Calculated properties

crystal, space group, case, theory, vertical relaxation of surface silver (negative towards the centre of the slab) [Å]
silver ruthenium oxide AgRuO₃, No. 148, "(0001)-oriented surface, terminated by Ag over 3 O", r2SCAN meta-GGA, -0.36